- Ge₃Hf₃N₈ in No. 146, sulfur substitutional on nitrogen (next to 3 Ge), 1 in 16: DFT-PBE (remark: doubtful) substitutional energy 0.02 eV
- ordered Hf₀.₅Zr₀.₅As₂ in No. 31: PET-OMat-S (machine-learned potential) (remark: without LO-TO splitting) highest Γ-point phonon frequency 258 cm-1
- AsGa₄N₃ in No. 215, silicon substitutional on gallium, 1 in 16: DFT-PBE (remark: doubtful) total spin magnetic moment of the cell 0.036 μB, maximum atom-resolved spin moment 0.003 μB
- ordered Si₀.₅Ge₀.₅ in No. 1: DFT-PBEsol lattice parameter a 5.166 angstrom, lattice parameter b 7.569 angstrom, cell parameter along the c axis 14.57 angstrom